* delta′-niobium(III) nitride [P63/mmc, #194], H-for-N substitution (H(N)), substitution level 1/18: SOGGA density of states within about 0.4 eV of the Fermi level 0.304 states/eV per atom
* Ag2Au5Cu [C2/m, #12], neutral Cu self-interstitial (Cu(i)), 32-atom simulation cell: HISS density of states within about 0.4 eV of the Fermi level 0.233 states/eV per atom
* AuCa3Ge2In3 [P31m, #157], neutral B at an interstitial site (B(i)), 27-atom simulation cell: r2SCAN+rVV10 density of states within about 0.4 eV of the Fermi level 0.290 states/eV per atom
* Sc4As3Se [Cmmm], neutral Se vacancy, 32-atom cell: PBEsol density of states within about 0.4 eV of the Fermi level 0.310 states/eV per atom